{"compound": "low-density a-InGaZnO4 (ρ = 5.24 g/cm³)", "system": "Ga atom (bonded to 4 O; 3.67 Å from the defect) at an O vacancy (charge +2; the missing O was bonded to 1 In and 2 Ga; nearest metals Ga at 1.9 Å, Ga at 2.0 Å, In at 2.6 Å, In at 3.0 Å and Zn at 3.5 Å)", "method": "LAK on r2SCAN geometries", "remark": "such values missed their lab check; a learned potential made the glass", "gallium-71 quadrupolar coupling C_Q [MHz]": -9.3}
{"compound": "amorphous 3:2:1 indium-gallium-zinc oxide", "system": "Ga atom (bonded to 4 O; 2.83 Å from the defect) at an O vacancy (charge 0; the missing O was bonded to 2 In and 1 Zn; nearest metals In at 1.6 Å, In at 2.3 Å, Ga at 2.8 Å, Zn at 2.9 Å and Ga at 3.4 Å)", "method": "r2SCAN meta-GGA", "remark": "such values missed their lab check; a learned potential made the glass", "gallium-71 quadrupolar coupling C_Q [MHz]": -17.5, "η (EFG)": 0.29}
{"compound": "amorphous Ga-Zn-O with Ga:Zn = 5:1", "system": "Ga atom (with a share of the trapped electrons; neighbours O at 1.88, 1.92 and 1.94 Å; nearest metal Ga at 2.41 Å; 3.23 Å from the defect) at interstitial H (charge -1; as a hydroxyl; nearest metals Ga at 2.3 Å, Ga at 2.4 Å, Ga at 2.4 Å, Ga at 2.9 Å and Ga at 3.0 Å)", "method": "r2SCAN meta-GGA", "remark": "such values missed their lab check; a learned potential made the glass; metals trap two of the electrons, and in HSE06 such forms are almost never as stable as charge +1; the sign means little, as η is near 1", "gallium-71 quadrupolar coupling C_Q [MHz]": 33.8, "η (EFG)": 0.94}
{"compound": "amorphous In-Ga oxide (In:Ga = 1:1)", "system": "Ga atom (bonded to 4 O; 1.81 Å from the defect) at an O vacancy (charge 0; the missing O was bonded to 3 In and 1 Ga; nearest metals Ga at 1.8 Å, In at 1.8 Å, In at 2.2 Å, In at 2.5 Å and Ga at 3.3 Å)", "method": "HSE06 on r2SCAN geometries", "remark": "such values missed their lab check; a learned potential made the glass", "gallium-71 quadrupolar coupling C_Q [MHz]": -12.2}